Calculated properties

RuOF₄ + SiH₂Cl₂ → RuH(O)F₃ + SiHCl₂F (gas-phase ligand exchange) was studied in ωB97X-D3(BJ), where its Si-F distance (new bond in the second product) equals 1.59 Å, its Si-F Mayer bond order (new bond in the second product) equals 1.15 and its Hirshfeld charge on the Si in the second product equals 0.43 e.
Within ωB97X-D3(BJ), the exit-channel complex of the gas-phase ZrF₄ + Si₂Cl₆ → Zr(SiCl₃)F₃ + SiCl₃F silylation (spin multiplicity 1) is found to have a Si-F distance (bond that the reaction forms) of 1.62 Å and a Si-F Mayer bond order (bond that the reaction forms) of 0.95.
the gas-phase ligand exchange SiF4 + BBr3 → SiBrF3 + BBr2F was studied in ωB97X-D3(BJ), where its Si-F distance (reacting bond in the first reactant) equals 1.57 Å, its Si-F Mayer bond order (reacting bond in the first reactant) equals 1.20, its Hirshfeld charge on the Si in the first reactant equals 0.69 e, its B-Br distance (reacting bond in the second reactant) equals 1.89 Å, its B-Br Mayer bond order (reacting bond in the second reactant) equals 1.38 and its Hirshfeld charge on the B in the second reactant equals 0.09 e.